DFT results

bare β-Ga2O3(010), surface Ga atom (bonded to 5 O; 1.7 Å below the adsorbate-free surface's top heavy atom) beside reacted B2H6 (split into B2H5 (on O) and H (on Ga)), coverage 0.73 per nm² / r²SCAN ΔSCF on r²SCAN+rVV10 geometries (remark: its lab check passed, but had no case like this; the surface is metastable, as it has a lower form; its calibration, in a metal, may not carry over; other products may be lower) / BE(Ga 2p3/2) relative to E_vac of the surface prior to adsorption (single-line experimental calibration) 1123.16 eV
(10-10)-oriented GaN whose outermost Ga atoms each carry one NH2 and whose outermost N atoms each carry one H, surface Ga atom (bonded to 3 N, and to O of the adsorbate; 1.8 Å below the adsorbate-free surface's top heavy atom) beside reacted atomic O (turned into H2NO (with NH2 from the slab, on Ga)), areal coverage of 1.01 per square nanometer / r²SCAN ΔSCF on r²SCAN+rVV10 geometries (remark: its lab check passed, but had no case like this; its calibration, in a metal, may not carry over; other products may be lower) / BE(Ga 2p3/2) relative to E_vac of the surface prior to adsorption (single-line experimental calibration) 1121.21 eV
clean α-Al2O3(0001) slab, Ga atom (bonded to 3 Cl, and to 3 O of the surface) of intact adsorbed GaCl3, areal coverage of 0.73 per square nanometer / HSE06 ΔSCF on r²SCAN+rVV10 geometries (remark: its lab check passed, but had no case like this; its calibration, in a metal, may not carry over) / BE(Ga 2p3/2) relative to E_vac of the surface prior to adsorption (single-line experimental calibration) 1124.19 eV
bare GaAs(110), surface Ga atom (bonded to 3 As, and to C of the adsorbate; 0.3 Å below the adsorbate-free surface's top heavy atom) beside intact adsorbed Pt(MeCp)Me3, coverage 0.74 per nm² / r²SCAN ΔSCF on r²SCAN+rVV10 geometries (remark: its lab check passed, but had no case like this; partly dissociated, with a bond stretched by over 18%; its calibration, in a metal, may not carry over) / BE(Ga 2p3/2) relative to E_vac of the surface prior to adsorption (single-line experimental calibration) 1121.54 eV
α-cristobalite SiO2(101) with 4.9 OCH3 per nm², Ga atom (in C2H6Ga; bonded to 2 C, and to O of the surface) of reacted GaMe3 (split into C2H6Ga (on O) and C2H6 (with CH3 from the slab, with no bond to the surface)), coverage 0.61 per nm² / HSE06 ΔSCF on r²SCAN+rVV10 geometries (remark: its lab check passed, but had no case like this; its calibration, in a metal, may not carry over; other products may be lower) / BE(Ga 2p3/2) relative to E_vac of the surface prior to adsorption (single-line experimental calibration) 1121.94 eV